initially bare diamond(100), with symmetric dimers (2×1), after adsorbing 4.0 HF per nm², removal of one surface atom as CF(g), 1.01 nm² slab cell by rev-vdW-DF2//r2SCAN+rVV10 (remark: not checked against measurements; an upper bound; its electronic state is in doubt; r2SCAN+rVV10's magnetism here may be an artefact) → removal energy (at the easiest site found, with any ligands taken from the surface) 8.70 eV